Computed values

Formula, Space group, System, Functional, Remark, Direct multiphonon capture cross-section at 300 K (electron capture at charge 0) [cm²]
wurtzite BeO, "P63mc, No. 186", "F on the O site, spin magnetic moments of 1 and 0 μB in charge states 0 and -1, respectively", r²SCAN + one-dimensional multiphonon theory with HSE06 coupling, "one charge is never the lowest (negative U); near or past the s-wave limit, so it only shows fast capture; such values missed their lab check badly, and real capture can be far faster", 1.4e-13